First-principles data

Crystal & Case & Functional & Remark & Surface segregation energy from a substitutional site in bulk Mo, solute at its most stable site on either fracture surface (negative if bound) [eV] \\
\hline
Pt at the Σ19 (116)[1-10] symmetric tilt grain boundary in bcc Mo & areal solute density 1/0.61 nm⁻² & r2SCAN & not checked against measurements & -2.05 \\